First-principles data

r²SCAN gives LiPbCuO4 (Imma) a V/N of 13 Å3/atom. r²SCAN+rVV10 gives LaZnNS (#160) a V/N of 20 Å3/atom.